Simulation summary

When an In atom (bonded to 5 O; to 6 O without the defect; 3.52 Å from the defect) at interstitial H (charge -1; as H on metal; nearest metals Ga at 1.8 Å, In at 1.9 Å, Ga at 2.7 Å, Zn at 3.0 Å and In at 3.1 Å) in amorphous InGaZnO4 is calculated with r²SCAN (remark: such values missed their lab check, which had only other elements; a learned potential made the glass; usually not the lowest form at this charge), the ¹¹⁵In quadrupolar coupling constant C_Q is 293 MHz and the electric field gradient asymmetry parameter is 0.84.
We ran LAK on r²SCAN geometries on an In atom (bonded to 5 O and 1 H; to 5 O without the defect; 2.02 Å from the defect) at interstitial H (charge -1; as H on metal; nearest metals In at 1.9 Å, In at 2.0 Å, In at 2.8 Å, In at 2.8 Å and In at 3.1 Å) in In2O3 in the amorphous phase (remark: such values missed their lab check, which had only other elements; a learned potential made the glass; usually not the lowest form at this charge; includes a lasting rearrangement of the glass) and found that its ¹¹⁵In quadrupolar coupling constant C_Q is -110 MHz.